crystal  space group  functional  remark  enthalpy of mixing ΔH_mix from the P4/mmm end members Ti4MoNi and Nb4MoNi [meV atom⁻¹]
tetragonal TiNb3MoNi  I4/mmm  r2SCAN  doubtful: the cell and its end members may not have kept one structure  -51.02